Simulation summary

Task: estimate the DFT (r2SCAN) result for an O atom (neighbours Ga at 1.88 Å (which has 4 O), Zn at 2.04 Å (4 O), In at 2.11 Å (5 O), Zn at 2.37 Å (4 O); 2.05 Å from the defect) at an O vacancy (charge +2; the missing O was bonded to 2 In and 2 Zn; nearest metals Zn at 2.1 Å, In at 2.3 Å, In at 2.4 Å, Zn at 2.6 Å and Ga at 3.2 Å) in amorphous InGaZnO4 (remark: such values missed their lab check; a learned potential made the glass; the sign means little, as η is near 1).
Answer: quadrupole coupling C_Q of ¹⁷O 3.43 MHz and field-gradient asymmetry η 0.84